With mBEEF, we obtain for a lead atom occupying an aluminum lattice site (Pb_{Al}) in aluminate sodalite Cd4Al6O12Te (on 1 of 12 sublattice sites) a cell spin magnetic moment of 0.999 Bohr magnetons and a maximum site-projected spin moment of 0.211 Bohr magnetons.
Calculations on Ni3In2Se2 (No. 166) with PBEsol+DMFT yield a largest long-lived d-shell local moment in the paramagnetic state of 0.070 Bohr magnetons and a maximum short-time (τ = 0) d-shell moment of 0.980 Bohr magnetons.
With PBEsol, we obtain for RbCl2 (No. 139) a V/N of 34.1 Å³ per atom.
Calculations on ordered Rb0.2K0.8F (No. 12) with PBEsol yield an E_form of -2.70 eV per atom.
Calculations on Cu3Sn (No. 194) with r2SCAN yield an E_form of 0.03 eV per atom. In the lab, Cu3Sn (phase not stated) shows a formation enthalpy of -8 kcal/mol (298 K).
With HSE06, we obtain for a neutral vacancy on the scandium sublattice (V_{Sc}) in ScAgZn2 (No. 216) (32-atom simulation cell) a N(E) within ~0.4 eV of E_F of 0.335 states/eV per atom.
Calculations on Au5Ag2Al (No. 55) with HSE06 yield a N(E) within ~0.4 eV of E_F of 0.212 states/eV per atom.
With HSE06, we obtain for Sc4IrNi2 (No. 166) a calculated band gap of 0.00 eV.
With HSE06, we obtain for the AgSn2Bi (001) surface (No. 63) (film 12.8 angstroms in thickness) a calculated band gap of 0.00 eV.
With r2SCAN, we obtain for a neutral Mg vacancy (site 3 of 3) in Mg6CoNiO8 (P4/mmm) (32-atom cell) an average outward displacement of the defect's nearest neighbors of 0.101 Å and a maximum host-atom displacement of 0.184 Å.
Calculations on MgPtGa3 (No. 107) with r2SCAN yield a N(E) within ~0.4 eV of E_F of 0.319 states/eV per atom.
Calculations on the (10-10) surface of Sc2RuAl3 (P63/mmc) (9.1 Å film) with HSE06 (remark: doubtful: it includes the strain energy of another functional's geometry) yield a surface formation energy of 1.51 J/m2.
Calculations on a neutral bromine-on-indium antisite (Br_{In}) (site 2 of 2) in CaIn2PbBr6 (No. 146) (30-atom simulation cell) with PBEsol yield a calculated maximum bandgap in the neighbourhood of the Fermi energy of 1.504 eV and a calculated energy gap between occupied and unoccupied states of 0.887 eV.
With PBEsol, we obtain for Ni7RuSi12 (C222) a N(E) within ~0.4 eV of E_F of 0.420 states/eV per atom.
Calculations on the (010) surface of AuAgSn2 (P21/m) (4.3 Å film) with BEEF-vdW (remark: doubtful: it includes the strain energy of another functional's geometry) yield a surface formation energy of 0.48 J/m2.
Calculations on a cobalt atom occupying a chromium lattice site (Co_{Cr}) (14-fold site) in V4MoCr3 (No. 47) (on 1 of 12 sublattice sites) with PBEsol yield a ΔE_sub of -0.55 eV.